Relaxed structures from a DFT study of InAlP2 (P-4m2) with Zn on 3.12% of the In sites (3.4×10²⁰ cm⁻³); ordered alloy, periodic array of neutral dopants, at the undoped r2SCAN lattice

They can include metastable forms, forms that only their symmetry keeps from distorting, and reference structures, such as a clean host or a free molecule. Many lattices were held, and may come from another functional.

A doped cell (32 Al, 31 In, 64 P and 1 Zn atoms), relaxed in r2SCAN on the undoped crystal's lattice:
128
Lattice="16.0655 0 0 0 16.0655 0 8.0328 8.0328 11.3876" pbc="T T T"
Zn 0 0 0
In 4.006 4.006 0
In 12.06 4.006 0
In 16.066 3.955 0.024
In 0 8.033 0.002
In 4.015 8.033 0.001
In 8.033 8.033 0
In 12.051 8.033 0.001
In 4.006 12.06 0
In 12.06 12.06 0
In 16.066 12.11 0.024
P 16.066 1.889 1.481
P 4.016 6.021 1.55
P 12.05 6.021 1.55
P 16.066 6.011 1.545
P 4.016 10.044 1.55
P 12.05 10.044 1.55
P 16.066 10.055 1.545
P 16.066 14.176 1.481
P 4.007 1.998 1.55
P 8.033 2.008 1.554
P 12.058 1.998 1.55
P 8.033 6.024 1.552
P 8.033 10.041 1.552
P 4.007 14.067 1.55
P 8.033 14.058 1.554
P 12.058 14.067 1.55
Al 6.016 2.006 2.842
Al 10.049 2.006 2.842
Al 14.096 1.995 2.814
Al 18.035 1.995 2.814
Al 6.023 6.024 2.847
Al 10.043 6.024 2.847
Al 14.061 6.02 2.845
Al 18.07 6.02 2.845
Al 6.023 10.041 2.847
Al 10.043 10.041 2.847
Al 14.061 10.046 2.845
Al 18.07 10.046 2.845
Al 6.016 14.059 2.842
Al 10.049 14.059 2.842
Al 14.096 14.07 2.814
Al 18.035 14.07 2.814
P 6.025 4.015 4.141
P 10.041 4.015 4.141
P 14.06 4.006 4.132
P 18.071 4.006 4.132
P 6.024 8.033 4.144
P 10.041 8.033 4.144
P 14.057 8.033 4.14
P 18.074 8.033 4.14
P 6.025 12.051 4.141
P 10.041 12.051 4.141
P 14.06 12.059 4.132
P 18.071 12.059 4.132
P 6.024 16.066 4.141
P 10.042 16.066 4.141
P 14.058 16.066 4.137
P 18.073 16.066 4.137
In 8.033 4.022 5.698
In 12.053 4.02 5.694
In 16.066 4.018 5.687
In 20.078 4.02 5.694
In 8.033 8.033 5.701
In 12.05 8.033 5.701
In 16.066 8.033 5.694
In 20.081 8.033 5.701
In 8.033 12.043 5.698
In 12.053 12.046 5.694
In 16.066 12.048 5.687
In 20.078 12.046 5.694
In 8.033 16.066 5.694
In 12.055 16.066 5.69
In 16.066 16.066 5.686
In 20.076 16.066 5.69
P 16.066 6.024 7.248
P 16.066 10.042 7.248
P 8.033 14.057 7.246
P 12.047 14.057 7.246
P 16.066 14.057 7.244
P 20.084 14.057 7.246
P 8.033 18.074 7.246
P 12.047 18.074 7.246
P 16.066 18.074 7.244
P 20.084 18.074 7.246
P 8.033 6.025 7.251
P 12.039 6.027 7.256
P 20.092 6.027 7.256
P 8.033 10.04 7.251
P 12.039 10.039 7.256
P 20.092 10.039 7.256
Al 14.052 6.028 8.542
Al 18.079 6.028 8.542
Al 14.052 10.037 8.542
Al 18.079 10.037 8.542
Al 10.039 14.049 8.546
Al 22.092 14.049 8.546
Al 14.057 14.056 8.54
Al 18.074 14.056 8.54
Al 10.039 18.082 8.546
Al 14.057 18.075 8.54
Al 18.074 18.075 8.54
Al 22.092 18.082 8.546
Al 10.028 6.063 8.573
Al 22.103 6.063 8.573
Al 10.028 10.003 8.573
Al 22.103 10.003 8.573
P 14.043 8.033 9.842
P 18.088 8.033 9.842
P 10.031 12.04 9.837
P 14.054 12.049 9.838
P 18.077 12.049 9.838
P 22.1 12.04 9.837
P 10.041 16.066 9.834
P 14.057 16.066 9.835
P 18.074 16.066 9.835
P 22.09 16.066 9.834
P 10.031 20.091 9.837
P 14.054 20.082 9.838
P 18.077 20.082 9.838
P 22.1 20.091 9.837
P 9.922 8.033 9.906
P 22.209 8.033 9.906
In 11.988 8.033 11.363
In 16.066 8.033 11.386
In 20.143 8.033 11.363
In 16.066 12.047 11.386
In 16.066 20.084 11.386
